Calculated properties

PET-OMat-S (machine-learned potential) gives Sc2OsCu in P4/mmm (remark: without LO-TO splitting) a top zone-centre optical mode of 299 cm-1. r2SCAN gives Ca2AgHgAs2 in P-6m2 (on the lattice of Ca2AgAuAs2) an average nearest-neighbor distance ⟨d_NN⟩ of 2.770 Å and an average of the 3 shortest interatomic distances from the Hg site of 2.559 Å. r2SCAN gives orthorhombic Ba4TiRuO8 in No. 65 (in the unit cell of Sr4TiRuO8) (remark: doubtful: the gap is so narrow that the bands may be crossed or inverted) a calculated band gap of 0.09 eV. r2SCAN gives orthorhombic Ru6Al5Sn in No. 65 an average volume per atom of 13.8 Å3/atom.